First-principles data

Q: What does hybrid DFT (HSE06) give for w-Al$_{0.83}$Sc$_{0.17}$N:Gd with Gd at 12.5% of cation sites (σ = 0, single SQS configuration, Al$_{34}$Sc$_{8}$Gd$_{6}$N$_{48}$) (remark: the same calculation in r2SCAN+rVV10 missed its lab check)?
A: The squared thickness-mode coupling factor k_t² is 15.1 %.

Task: estimate the RPBE ΔSCF on r2SCAN+rVV10 geometries result for a C atom (bonded to H and 2 N; C-N 1.34 Å) of intact adsorbed 1,2,4-triazole on O-precovered Ru(0001) (0.25 ML, hcp sites, 2×2) (coverage 0.99 × 10¹⁴ cm⁻²) (remark: not checked against measurements).
Answer: core-level C 1s binding-energy shift (relative to C bonded to H and 2 N in gaseous triazole, 1.32 and 1.36 Å from its heavy neighbours, after adding the adsorbate-free surface's work function) -1.48 eV

Task: estimate the transition-state theory on r2SCAN+rVV10 result for the reaction Mo(cht)(CO)3 → Mo(cht)(CO)2* + CO (Mo(cht)(CO)3 = tricarbonyl(cycloheptatriene)molybdenum) at a full inhibitor layer of aniline (bound by aniline + OH* → C6H6N* + H2O; 4.5 per nm²) on amorphous Al$_{2}$O$_{3}$ with 7.2×10¹⁴ OH/cm² (cell footprint 1.11 nm², gas pressure set to 10 Pa) (remark: not checked against measurements; a structure isn't fully relaxed; from a constrained structure, not a true saddle; one patch of a glass that a learned potential made; other bonds change too; the final products' energy is unknown; the slab has a lower form; with estimated vibrations).
Answer: log10 of the site-normalised net rate (s⁻¹) at 150 °C, parallel reactions not considered -96.4, log10 of the site-normalised net rate (s⁻¹) at 250 °C, parallel reactions not considered -78.4 and log10 of the site-normalised net rate (s⁻¹) at 350 °C, parallel reactions not considered -66.2

Q: What does r2SCAN-D4//PBE0-D3(BJ) give for the gas-phase reaction RuCp2 → RuCp + Cp (remark: not checked against measurements)?
A: The enthalpy of reaction at 298 K is 574.5 kJ/mol.

Q: What does DFT (r2SCAN) give for a freestanding [111]-oriented nanowire, 0.75 nm in diameter, of Nb (Im$\bar{3}$m) (7-atom repeat unit, axial transport at 300 K) (remark: not checked against measurements; magnetic here, unlike the bulk, perhaps spuriously)?
A: The ballistic conductance is 6.94 G₀, the ballistic electrical conductance divided by cross-section area is 1.21 ×10¹⁵ S/m², the ballistic conductance per unit area relative to bulk is 0.653, the conductivity relative to bulk at the same constant relaxation time is 0.676 and the percentage of ballistic conductance carried by majority-spin electrons is 62 %.

Task: estimate the transition-state theory on HSE06-D3(BJ)//r2SCAN+rVV10 result for bis(tert-butylimido)bis(dimethylamido)molybdenum adsorbed on AlN(0001) with 3/4 ML NH$_{2}$ and 1/4 ML NH$_{3}$ on the top-layer Al atoms (1.00 nm² surface unit cell) (remark: not checked against measurements; crowded by its periodic images; the polar slab has an unscreened field).
Answer: Arrhenius E$_{a}$ for molecular desorption at 250 °C 0.93 eV, decadic logarithm of the molecular desorption rate constant in s⁻¹ at 150 °C 7.8, decadic logarithm of the molecular desorption rate constant in s⁻¹ at 250 °C 10.0, decadic logarithm of the molecular desorption rate constant in s⁻¹ at 350 °C 11.4 and decadic logarithm of the molecular desorption rate constant in s⁻¹ at 450 °C 12.4

Task: estimate the HSE06 (partly with r2SCAN force constants) + T-matrix and Boltzmann transport result for Nb on Si's site in diamond cubic Si (Fd-3m) (charge +1, Nb relaxed off the site, no free-carrier scattering, 1e20 defects/cm³) (remark: the same calculation in r2SCAN missed its lab check on dopants that give free carriers; from a small supercell, whose images affect the defect strongly).
Answer: lattice thermal conductivity κ$_{L}$ at 200 K 97.6 W/m-K, lattice thermal conductivity κ$_{L}$ at 400 K 54.2 W/m-K and lattice thermal conductivity κ$_{L}$ at 600 K 39.3 W/m-K

Task: estimate the r2SCAN+rVV10 result for an M-phase (P21/c) HfO$_{2}$ (110) film with 8 layers of metal ions and vacuum on both sides (top and bottom surfaces each with 1 × (3 O exchanged for 2 N) per 38 Å² cell) (remark: not checked against measurements).
Answer: out-of-plane distance between metal-ion layers 1 and 2, numbered from each free surface and averaged over the two 1.351 Å, out-of-plane distance between metal-ion layers 2 and 3, numbered from each free surface and averaged over the two 2.131 Å, out-of-plane distance between metal-ion layers 3 and 4, numbered from each free surface and averaged over the two 1.483 Å and out-of-plane distance between metal-ion layers 4 and 5, numbered from each free surface and averaged over the two 2.132 Å

Q: What does r2SCAN-D4/SMD//B3LYP-D4 give for the aqueous cleavage of the Si-N bond of Si(NH2)3-N(SiH3)2 (a cluster model of silicon nitride) by acid hydrolysis with H3O⁺ (3 further explicit waters, etchant at 1 mol/L, associative path) (remark: this method missed its lab check)?
A: The relative free energy ΔG of the adduct INT3 at 25 °C with the separated reactants as reference is -99.6 kJ/mol, the ΔG$_{IM4}$ relative to the sum of the isolated reactants (adduct, T = 25 °C) is -33.8 kJ/mol, the relative Gibbs energy of TS5 (H transfer, 25 °C, separated reactants = 0) is -29.2 kJ/mol, the Gibbs free energy of the fifth intermediate (adduct) relative to the separated reactants at 25 °C is -35.0 kJ/mol, the ΔG‡ of the Si-N bond-breaking transition state TS6 with respect to the separated reactants at 25 °C is -30.8 kJ/mol and the Gibbs free energy of the product complex relative to the separated reactants at 25 °C is -112.6 kJ/mol.

Task: estimate the HSE06-D3//r2SCAN+rVV10 result for atomic F adsorbed on dried amorphous SiO2, with strained, exposed Si and 1.4 free OH per nm² (coverage of 0.69 × 10¹⁴ cm⁻²) (remark: the same calculation in r2SCAN+rVV10 missed its lab check; one small patch, and a learned potential made the glass; the surface is metastable, as it has a lower form).
Answer: adsorption energy E$_{ads}$ (negative = exothermic) -2.72 eV and ΔE$_{ads}$ relative to ½ F$_{2}$(g) -1.95 eV

Q: What does optB88-vdW on rev-vdW-DF2 geometries give for an ordered monolayer of the alkyne C14H26 (R-C≡CH → RCC* + ½ H2, R = dodecyl) on bare Mo(110) (3.58 molecules per nm², 1 per cell) (remark: not checked against measurements; noisy by about 0.05 eV)?
A: The work function Φ of the uncoated substrate is 4.85 eV.

Q: What does PBEsol on r2SCAN+rVV10 geometries give for rutile TiO2 with 2 Al for Ti and 1 O vacancy in 16 formula units (lowest arrangement found, (101) film clamped to the lattice of IrO2, space group Cm, the ideal rutile cell's axes) (remark: not checked against measurements; the rutile cell can't hold a distortion that may lower it; functionals give different space groups; for one orientation of the dopants)?
A: The average BEC of O along a is -2.81 e, the ⟨Z*$_{bb}$⟩ of O is -2.69 e and the mean O Born charge Z* parallel to the c axis is -3.44 e.

Task: estimate the DFT (r2SCAN) result for a Mn interstitial defect in cubic diamond (C) (net charge +1 e) (remark: rough, as a distortion around the defect is nearly unstable).
Answer: on-site spring constant k$_{min}$ of manganese in the most compliant direction 57.7 eV/Å², on-site IFC of Mn (intermediate axis) 62.0 eV/Å² and Mn self-force constant along the stiffest principal axis 62.0 eV/Å²

Q: What does RPBE give for Pb replacing Al at the Σ5 [001](210) symmetrical tilt boundary of fcc Al (1 Pb/(0.18 nm² GB), tension ⊥ GB, T = 0 K, fixed lateral cell, 32-site bicrystal, min. width 4.0 Å, GB–GB distance 15 Å, ε vs. clean bicrystal length, tension > 0)?
A: The σ$_{n}$ at ε = 16.5% is 4.4 GPa.

Task: estimate the detailed balance with unit sticking on r2SCAN+rVV10//rev-vdW-DF2 result for CH3I adsorbed on Si-terminated CoSi2(111) (remark: the same calculation in rev-vdW-DF2 missed its lab check on binding energies).
Answer: lg(k$_{des}$/s⁻¹) at T = 200 °C 8.7, lg(k$_{des}$/s⁻¹) at T = 300 °C 9.8 and lg(k$_{des}$/s⁻¹) at T = 400 °C 10.5

Task: estimate the r2SCAN-D4//ωB97X-D3(BJ) result for gaseous ReO2⁻ (triplet, anion of: rhenium dioxide) (remark: the singlet is spin-contaminated, so the true gap is probably about twice this).
Answer: ΔE$_{elec}$(singlet − triplet) 0.07 eV

Q: What does harmonic transition-state theory on r2SCAN+rVV10//rev-vdW-DF2 give for the fragmentation of surface-bound Mo(NH$_{2}$)I$_{3}$ into surface-bound MoI$_{3}$ and NH$_{2}$ on the (001) face of beta-Mo$_{2}$N terminated by molybdenum and nitrogen (remark: the same calculation in rev-vdW-DF2 missed its lab check on barriers; the program warned about an electronic state; close to its periodic image, so may depend on the cell's size; further bonds break past the saddle)?
A: The log₁₀ of the forward rate constant k$_{f}$ (s⁻¹) at 200 °C is 0.1, the log₁₀ of the forward rate constant k$_{f}$ (s⁻¹) at 300 °C is 2.4 and the log₁₀ of the forward rate constant k$_{f}$ (s⁻¹) at 400 °C is 4.0.

Task: estimate the PBE0-D3(BJ)/SMD//B3LYP-D4 result for the wet-etch step in which aqueous F⁻ breaks the Ge-N bond of Ge(OH)$_{3}$-NHGe(OH)$_{3}$ (a surface cluster model of surface-oxidized germanium nitride) (plus 3 explicit H2O, etchant conc. 1 M, proceeding associatively) (remark: this method missed its lab check).
Answer: ΔG(TS4) vs. separated reactants (Ge–N cleavage, 25 °C) 32.6 kJ/mol and Gibbs free energy of the product complex relative to the separated reactants at 25 °C -9.1 kJ/mol

Q: What does rev-vdW-DF2//r2SCAN+rVV10 give for the etch step (*N)2(*NH)SiF + HF(g) → (*N)(*NH)SiF2 + *NH (HF breaking the Si-N back bond (to *N)) on β-Si$_{3}$N$_{4}$(0001) slab capped with 6.0 OH/nm² and 6.0 NH/nm² (1.50 nm² supercell) (remark: not checked against measurements; the surface is metastable, as it has a lower form)?
A: The adsorption energy of the pre-reaction complex (negative if exothermic) is -0.49 eV, the energy change on forming the product from the separated reactants is 0.32 eV and the energy of reaction from isolated reactants to product at the most favorable site sampled is -0.14 eV.

Task: estimate the scalar-relativistic CCSD(T) result for the isolated neutral H–Ca diatomic system (lowest state found, E(AB) − E(A) − E(B)) (remark: not checked against measurements).
Answer: E$_{int}$ at R = 0.25 Å 352.0 eV, E$_{int}$ at R = 0.3 Å 248.4 eV, E$_{int}$ at R = 0.35 Å 179.0 eV, E$_{int}$ at R = 0.4 Å 130.8 eV, E$_{int}$ at R = 0.45 Å 96.87 eV and E$_{int}$ at R = 0.5 Å 72.73 eV

Q: What does optB88-vdW//r2SCAN+rVV10 give for tetrakis(tert-butoxo)hafnium adsorbed on Cu$_{2}$O(100) with bridging OH at an areal density of 5.6/nm², standing in for copper's native oxide (1.43 nm² surface unit cell) (remark: not checked against measurements; crowded by its periodic images; includes a rearrangement of the surface)?
A: The molecular adsorption energy (negative if bound) is -1.46 eV.

Task: estimate the CCSD(T) with measured sublimation enthalpies result for the reaction Ir(acac)(CO)2(g) + 10 H2O(g) → Ir(s) + 7 CO2(g) + 27/2 H2(g) (acac: acetylacetonate).
Answer: ΔH$_{rxn}$(298 K) 3.94 eV

Q: What does RPBE ΔSCF on r2SCAN+rVV10 geometries give for a Cl atom (in Cl3W; bonded to W; one of 2 alike) of reacted WCl5 (split into Cl3W (on Al and Ru) and 2 × Cl (on Al and Ru)) on bare RuAl(110) (coverage 1.00 per nm²) (remark: its lab check passed, but had no case like this; other products may be lower)?
A: The Cl 2p3/2 binding energy (referenced to the Fermi level, calibrated to one measured line) is 198.79 eV.

Task: estimate the DFT (LDA) result for Al$_{0.67}$Sc$_{0.33}$N in the flat-layer P6_3/mmc-type hexagonal structure (planarity imposed), 12.5% of cation sites occupied by La (σ = 0, single SQS configuration, Al$_{26}$Sc$_{16}$La$_{6}$N$_{48}$) (remark: not checked against measurements).
Answer: relative energy (wurtzite phase = 0) 88.2 meV per formula unit

Q: What does HSE06 on r2SCAN geometries give for an O atom (bonded to 1 In, 1 Ga and 1 Zn; 3.97 Å from the defect) at interstitial H (charge -1; as a hydroxyl; nearest metals Ga at 2.3 Å, Zn at 2.6 Å, In at 2.8 Å, In at 2.8 Å and Zn at 2.9 Å) in amorphous InGaZnO4 of low density (5.53 g/cm³) (remark: such values missed their lab check; a learned potential made the glass; it may ionize in a larger cell; metals trap two of the electrons, and in HSE06 such forms are almost never as stable as charge +1; includes a lasting rearrangement of the glass)?
A: The electric quadrupole coupling constant C_Q of the O-17 nucleus is 4.00 MHz.

Q: What does r2SCAN+rVV10 give for Sb-site Zn in tellurantimony (Sb$_{2}$Te$_{3}$)?
A: The Zn–Te nearest-neighbour bond length for charge -1 is 2.64 Å and the displacement of Zn from the lattice site in charge state -1 is 0.63 Å.

Q: What does DLPNO-CCSD(T)/CBS//B3LYP-D4 plus ωB97M-V/SMD solvation give for the aqueous cleavage of the Si-Ge bond of SiH3-GeH3 (a cluster model of SiGe) by OH⁻ (3 further explicit waters, etchant at 1 mol/L, associative path) (remark: this method missed its lab check; the change with temperature is unreliable; ωB97M-V's barriers for Ge and SiGe are far above those from measured etch rates)?
A: The log₁₀(k$_{TST}$/s⁻¹) per bond (80 °C, [etchant] = 1 M) is 2.7.

Q: What does r2SCAN+rVV10//rev-vdW-DF2 give for Al(CH$_{3}$)ClI* → Al(CH$_{3}$)I* + Cl* on the Al-terminated θ-CuAl$_{2}$(001) surface (remark: the same calculation in rev-vdW-DF2 missed its lab check)?
A: The activation energy (E$_{a}$) relative to the adsorbed reactant state is 0.41 eV and the transition-state energy referenced to the vapour-phase reactant is -1.39 eV.

Task: estimate the DFT (r2SCAN) result for Si_Hf in W(001)/o-Hf$_{0.5}$Zr$_{0.5}$O$_{2}$/W(001) (site 1.0 Å from the electrode's outer plane (interface 1), 6 O neighbours, 7.5×10¹³ /cm²) (remark: one site in one model; the defect moves or rebonds away from this site; includes a wider rearrangement of the stack; not checked against measurements).
Answer: E$_{form}$ at the electrode E$_{F}$ (vs. Si and hcp Hf) 1.81 eV

Task: estimate the transition-state theory on optB88-vdW//r2SCAN+rVV10 result for (dimethylamino)trimethylsilane adsorbed on bare Co(0001) (0.84 nm² cell, gas at 10 Pa) (remark: not checked against measurements).
Answer: log10 of the equilibrium fractional coverage by the intact molecule at 250 °C, ignoring reactions -5.4

Task: estimate the r2SCAN+rVV10 result for (La, W):HfO$_{2}$, antipolar orthorhombic Pbca, La/(all cations) = 12.5%, W/(all cations) = 6.25% (σ = 0, single SQS configuration, Hf$_{26}$La$_{4}$W$_{2}$O$_{64}$).
Answer: effective coordination number of La 6.9, average length of bonds to La 2.380 Å, effective coordination number of Hf 6.6, average length of bonds to Hf 2.137 Å, effective coordination number of W 5.9 and average length of bonds to W 1.946 Å

Task: estimate the HSE06 on r2SCAN geometries result for an O atom (bonded to 1 In and 3 Zn; 3.77 Å from the defect) at interstitial H (charge -1; as a hydroxyl; nearest metals Zn at 2.5 Å, Zn at 2.6 Å, In at 2.7 Å, In at 2.9 Å and Zn at 2.9 Å) in a-InGaZnO (In:Ga:Zn = 2:1:3) (remark: such values missed their lab check; a learned potential made the glass; it may ionize in a larger cell; metals trap two of the electrons, and in HSE06 such forms are almost never as stable as charge +1).
Answer: electric quadrupole coupling constant C_Q of the O-17 nucleus 2.38 MHz